Simulation summary

[ωB97M-V/SMD//B3LYP-D4] Si–N bond cleavage in Si(NH2)(OH)2-N(SiH3)2 (a silicon nitride cluster model) by OH⁻ with N(CH3)4⁺ in aqueous solution, 3 further explicit waters, etchant at 1 mol/L, its parts already together, associative path (remark: this method missed its lab check; ωB97M-V's Si-N barriers are far below those from measured etch rates): free energy of activation ΔG_act (25 °C, max. rise from reactants or any prior minimum) = 57.1 kJ mol⁻¹, log10 of the reaction rate per bond in 1/s from the Eyring equation at 25 °C with the preassociated etchant complex at 1 M = 2.8
[r2SCAN-D4/SMD//B3LYP-D4] wet-etch step in which aqueous HF2⁻ breaks the Si-N bond of the SiCN cluster model SiF3-NHSi(CH3)3, 3 further explicit waters, etchant at 1 mol/L, an alternative to the lowest path found, associative path (remark: this method missed its lab check; rough, as a constrained structure stands in for a saddle; ωB97M-V's Si-N barriers are far below those from measured etch rates): free energy of activation ΔG_act (25 °C, max. rise from reactants or any prior minimum) = 34.8 kJ mol⁻¹
[ωB97M-V/C-PCM//B3LYP-D4] aqueous oxidation of the Si-Si bond of Si(OH)3-SiH2CH3 (a cluster model of carbon-doped silicon) by H2O2, 3 further explicit waters, etchant at 1 mol/L, an alternative to the lowest path found, multistep oxidation (remark: this method missed its lab check): free energy of activation ΔG_act (25 °C, max. rise from reactants or any prior minimum) = 108.7 kJ mol⁻¹
[DLPNO-CCSD(T)/CBS//B3LYP-D4 plus ωB97M-V/SMD solvation] H2O attack on the Si-P bond of SiF3-PH2 (P-doped Si cluster model) in aqueous solution, leading to its cleavage, 3 further explicit waters, in pure water, associative path (remark: this method missed its lab check): free energy of activation ΔG_act (25 °C, max. rise from reactants or any prior minimum) = 57.4 kJ mol⁻¹, log10 of the reaction rate per bond in 1/s from the Eyring equation for pure water at 25 °C = 2.7
[ωB97M-V/SMD//B3LYP-D4] In-O bond breaking by aqueous H2O2 in the In(OH)2(H2O)-OSi(OH)3 cluster model of In silicate without splitting the etchant's O-O bond, 3 further explicit waters, etchant at 1 mol/L, a path on which the metal first binds the new group (remark: this method missed its lab check; a structure keeps a stray imaginary mode; the metal has fewer neighbors than in many solids, so may react far more easily than its film; the metal may hold too few waters; ωB97M-V's barriers on metals are below measured ones; forms with a further bridge, which can be much lower, were left out): free energy of activation ΔG_act (25 °C, max. rise from reactants or any prior minimum) = 42.8 kJ mol⁻¹, log10(k_Eyring/s⁻¹) per bond at 25 °C with 1 mol/L etchant = 5.3
[r2SCAN-D4/SMD//B3LYP-D4] aqueous-phase reaction of HF plus H3O⁺ with the scandium silicate model cluster Sc(OH)2(H2O)–OSi(OH)3 that breaks the Sc–O bond, 3 further explicit waters, etchant at 1 mol/L, its parts already together, a path on which the metal first binds the new group (remark: this method missed its lab check; the metal has fewer neighbors than in many solids, so may react far more easily than its film; the metal may hold too few waters; ωB97M-V's barriers on metals are below measured ones; forms with a further bridge, which can be much lower, were left out): free energy of activation ΔG_act (25 °C, max. rise from reactants or any prior minimum) = 49.1 kJ mol⁻¹, log10 of the reaction rate per bond in 1/s from the Eyring equation at 25 °C with the preassociated etchant complex at 1 M = 4.2
[ωB97M-V/C-PCM//B3LYP-D4] aqueous etching of the Si-C bond of SiF3-CH2SiH3, a cluster model of SiC or SiCO, by a pair of HF molecules, 3 further explicit waters, etchant at 1 mol/L, its parts already together, associative path (remark: this method missed its lab check): free energy of activation ΔG_act (25 °C, max. rise from reactants or any prior minimum) = 155.1 kJ mol⁻¹, log10 of the reaction rate per bond in 1/s from the Eyring equation at 25 °C with the preassociated etchant complex at 1 M = -14.4
[ωB97M-V/SMD//B3LYP-D4] Si–O bond cleavage in Si(OSiH3)(OH)2-OH (a cluster model of SiO2) by aqueous F⁻ in the presence of NH4⁺, 3 further explicit waters, etchant at 1 mol/L, its parts already together, associative path (remark: this method missed its lab check): free energy of activation ΔG_act (25 °C, max. rise from reactants or any prior minimum) = 52.6 kJ mol⁻¹, log10 of the reaction rate per bond in 1/s from the Eyring equation at 25 °C with the preassociated etchant complex at 1 M = 3.6
[DLPNO-CCSD(T)/CBS//B3LYP-D4 plus ωB97M-V/SMD solvation] oxidation of the Si–Ge bond in the SiGe cluster model SiH2F-GeH3 by HO2⁻ in water, 3 further explicit waters, etchant at 1 mol/L, an alternative to the lowest path found, multistep oxidation (remark: this method missed its lab check; rough, as a constrained structure stands in for a saddle; ωB97M-V's barriers for Ge and SiGe are far above those from measured etch rates): free energy of activation ΔG_act (25 °C, max. rise from reactants or any prior minimum) = 31.8 kJ mol⁻¹
[LC-ωPBE-D3(BJ)/SMD//B3LYP-D4] H3O⁺-assisted cleavage of the Ge–Si bond by HF in water for the GeH2(OH)-SiH3 cluster model of SiGe, 3 further explicit waters, etchant at 1 mol/L, its parts already together, an alternative to the lowest path found, associative path (remark: this method missed its lab check; ωB97M-V's barriers for Ge and SiGe are far above those from measured etch rates): free energy of activation ΔG_act (25 °C, max. rise from reactants or any prior minimum) = 182.8 kJ mol⁻¹
[DLPNO-CCSD(T)/CBS//B3LYP-D4 plus ωB97M-V/SMD solvation] F⁻ attack on Si(OH)3-OH with Si–O bond breaking in aqueous medium, no further explicit waters, etchant at 1 mol/L, associative path (remark: this method missed its lab check; with so few waters the barrier may be far off): free energy of activation ΔG_act (25 °C, max. rise from reactants or any prior minimum) = 62.3 kJ mol⁻¹, log10(k_Eyring/s⁻¹) per bond at 25 °C with 1 mol/L etchant = 1.9
[r2SCAN-D4/SMD//B3LYP-D4] Si(CH3)2(OH)–OSi(OH)3 + H3PO4·H3O⁺ (aqueous Si–O cleavage, low-k OSG cluster model), 3 further explicit waters, etchant at 1 mol/L, its parts already together, associative path (remark: this method missed its lab check): free energy of activation ΔG_act (25 °C, max. rise from reactants or any prior minimum) = 94.8 kJ mol⁻¹, log10 of the reaction rate per bond in 1/s from the Eyring equation at 25 °C with the preassociated etchant complex at 1 M = -3.8